Computed values

Within r2SCAN meta-GGA, interstitial hydrogen in amorphous indium zinc oxide (In:Zn = 1:5) (q = +1, O–H group with O–Zn = 2.02, 2.03, 2.06 Å and H···O = 1.87 Å to the next O) (remark: a learned potential made the glass; this method's wavenumbers just missed their lab check) is found to have an O-H stretching mode frequency (harmonic) of 3390 cm^-1, an O–H distance of 0.982 Å and a H Bader charge of 0.59 e.